r²SCAN predicts that BiLaCa (I4/mmm, No. 139) (element: F) has a mean binding energy of fluorine atoms occupying interstitial voids of 5.98 eV/atom, a volume increase of the F-filled structure relative to the unfilled host of 6.4 %, a ΔE vs. competing phases (F-filled host) of 89 meV atom⁻¹, an average binding energy E_b of the fluorine filling the structure of 5.98 eV and an abs(ΔV)/number of F atoms inserted of 6.5 Å³.
r²SCAN gives (H3O)Na3(SO4)2·H2O (P1, No. 1) a volume of 11 Å3/atom.